* rhombohedral Y8C3OS4 in R-3m, No. 166: r2SCAN n(S 3p) per atom summed over filled states 4.7, centre of gravity of the occupied S 3p states with respect to the Fermi energy -4.83 eV
* Tl2Pt2O7 in Fd-3m: r2SCAN n(O 2p) per atom summed over filled states 4.9, centre of gravity of the occupied O 2p states with respect to the top of the valence band -3.67 eV
* trigonal iron cobalt germanide Fe3Co4Ge2 in P-3m1, No. 164: r2SCAN n(Fe 3d) per atom summed over filled states 6.7, centre of gravity of the occupied Fe 3d states with respect to the Fermi energy -3.33 eV, n(Co 3d) per atom summed over filled states 7.9, centre of gravity of the occupied Co 3d states with respect to the Fermi energy -2.68 eV, n(Ge 4s) per atom summed over filled states 1.4, centre of gravity of the occupied Ge 4s states with respect to the Fermi energy -10.35 eV
* Y2CoZn16 in R3m: r2SCAN n(Y 4d) per atom summed over filled states 3.0, centre of gravity of the occupied Y 4d states with respect to the Fermi energy -2.05 eV, n(Co 3d) per atom summed over filled states 8.0, centre of gravity of the occupied Co 3d states with respect to the Fermi energy -2.01 eV, n(Zn 3d) per atom summed over filled states 10, centre of gravity of the occupied Zn 3d states with respect to the Fermi energy -7.69 eV
* orthorhombic Hf-Ta-Ru compound HfTa5Ru6 in Cmmm, No. 65: r2SCAN n(Hf 5d) per atom summed over filled states 2.9, centre of gravity of the occupied Hf 5d states with respect to the Fermi energy -3.18 eV, n(Ta 5d) per atom summed over filled states 3.8, centre of gravity of the occupied Ta 5d states with respect to the Fermi energy -3.46 eV, n(Ru 4d) per atom summed over filled states 7.3, centre of gravity of the occupied Ru 4d states with respect to the Fermi energy -3.37 eV
* orthorhombic LaAs3O9 in Cmcm, No. 63: r2SCAN n(La 5d) per atom summed over filled states 1.0, centre of gravity of the occupied La 5d states with respect to the top of the valence band -3.44 eV, n(La 4f) per atom summed over filled states 0.2, centre of gravity of the occupied La 4f states with respect to the top of the valence band -2.41 eV, n(As 4s) per atom summed over filled states 0.7, centre of gravity of the occupied As 4s states with respect to the top of the valence band -10.24 eV
* Ca2Mg6Ge3 in P-62m: r2SCAN n(Ge 4s) per atom summed over filled states 1.8, centre of gravity of the occupied Ge 4s states with respect to the Fermi energy -8.41 eV, n(Ge 4p) per atom summed over filled states 4.4, centre of gravity of the occupied Ge 4p states with respect to the Fermi energy -2.18 eV
* orthorhombic RbCuSb2Se4·H2O in Pnma, No. 62: r2SCAN n(Rb 4p) per atom summed over filled states 6.0, centre of gravity of the occupied Rb 4p states with respect to the top of the valence band -11.43 eV, n(Cu 3d) per atom summed over filled states 9.8, centre of gravity of the occupied Cu 3d states with respect to the top of the valence band -1.60 eV, n(Sb 5s) per atom summed over filled states 1.9, centre of gravity of the occupied Sb 5s states with respect to the top of the valence band -8.73 eV
* orthorhombic Mg-Au-Zn compound Mg2AuZn3 in Fmmm, No. 69: r2SCAN n(Au 5d) per atom summed over filled states 9.8, centre of gravity of the occupied Au 5d states with respect to the Fermi energy -5.19 eV, n(Zn 3d) per atom summed over filled states 10, centre of gravity of the occupied Zn 3d states with respect to the Fermi energy -7.73 eV
* tetragonal Pd-Pt-Sn compound Pd4Pt5Sn4 in I4/m, No. 87: r2SCAN n(Pd 4d) per atom summed over filled states 9.4, centre of gravity of the occupied Pd 4d states with respect to the Fermi energy -2.92 eV, n(Pt 5d) per atom summed over filled states 9.1, centre of gravity of the occupied Pt 5d states with respect to the Fermi energy -3.38 eV, n(Sn 5s) per atom summed over filled states 1.4, centre of gravity of the occupied Sn 5s states with respect to the Fermi energy -8.33 eV
* orthorhombic Ti-Au-Ga compound Ti12AuGa3 in Pmmm, No. 47: r2SCAN n(Ti 3d) per atom summed over filled states 3.0, centre of gravity of the occupied Ti 3d states with respect to the Fermi energy -1.25 eV, n(Au 5d) per atom summed over filled states 9.4, centre of gravity of the occupied Au 5d states with respect to the Fermi energy -5.69 eV, n(Ga 4s) per atom summed over filled states 1.2, centre of gravity of the occupied Ga 4s states with respect to the Fermi energy -7.00 eV
* cubic lithium lead iodide Li6PbI8 in Fm-3m, No. 225: r2SCAN+rVV10 n(Pb 6s) per atom summed over filled states 2.0, centre of gravity of the occupied Pb 6s states with respect to the top of the valence band -6.71 eV, n(Pb 6p) per atom summed over filled states 1.7, n(I 5p) per atom summed over filled states 5.6, centre of gravity of the occupied I 5p states with respect to the top of the valence band -1.86 eV